Calculated properties

When monolayer SnSe contacted by Cu(110) is calculated with r²SCAN+rVV10 (remark: the sheet didn't stay whole), the ideal work of separation (unrelaxed) is 1.475 J/m2, the interlayer distance is 1.955 Å, the work function Φ of the contact is 4.464 eV and the vacuum level change (sheet-covered minus bare surface) is -0.434 eV.

When monolayer Sb2Te3 on Ru(10-11) is calculated with r²SCAN+rVV10 (remark: the sheet didn't stay whole), the ideal work of separation (unrelaxed) is 3.847 J/m2, the interlayer distance is 1.938 Å, the work function Φ of the contact is 5.071 eV and the vacuum level change (sheet-covered minus bare surface) is -0.449 eV.

We ran r²SCAN+rVV10 on monolayer arsenene contacted by Ni(100) and found that its ideal work of separation (unrelaxed) is 2.106 J/m2, its interlayer distance is 2.011 Å, its work function Φ of the contact is 5.039 eV and its vacuum level change (sheet-covered minus bare surface) is -0.411 eV.

We ran r²SCAN+rVV10 on monolayer α-In2Se3 (tetrahedral In down) on Os(0001) (remark: the sheet didn't stay whole) and found that its ideal work of separation (unrelaxed) is 2.473 J/m2, its interlayer distance is 2.229 Å, its work function Φ of the contact is 5.511 eV and its vacuum level change (sheet-covered minus bare surface) is -0.180 eV.